First-principles data

formula & space group & case & functional & result & observed \\
\hline
C$_{5}$H$_{8}$NO$_{3}$PS & P2$_{1}$/c, monoclinic & at 3 GPa & r²SCAN+D3(BJ) & lattice constant a 7.358 Å; lattice constant b 10.41 Å; lattice constant c 8.832 Å; density 1.899 g/cm³; mean distance to the nearest neighbour 1.156 Å; shortest distance from O to its first shell of neighbours 1.010 Å & - \\
K2TeBr4I2 & C2/m & -3% biaxial strain in the (010) plane & HSE06 & lattice constant a 13.26 Å; lattice constant b 8.008 Å; lattice constant c 7.791 Å; density 3.771 g/cm³; mean distance to the nearest neighbour 2.911 Å; shortest distance from Te to its first shell of neighbours 2.706 Å & - \\
CS$_{2}$ (carbon disulfide) & P4$_{2}$/mnm, tetragonal & at 2 GPa & HSE06+D3 & lattice constant a 4.948 Å; lattice constant c 5.740 Å; density 1.799 g/cm³; mean distance to the nearest neighbour 1.538 Å; shortest distance from C to its first shell of neighbours 1.538 Å; longest distance from C to its first shell of neighbours 1.538 Å & CS2 (Cmce) at ambient pressure: density 1.554 g/cm³ \\
Zn$_{7}$HgSe$_{7}$Te & P3m1, trigonal & -1% uniaxial strain along [0001] & HSE06 & lattice constant a 4.113 Å; lattice constant c 26.75 Å; density 5.674 g/cm³; mean distance to the nearest neighbour 2.482 Å; shortest distance from Zn to its first shell of neighbours 2.450 Å; longest distance from Zn to its first shell of neighbours 2.642 Å & - \\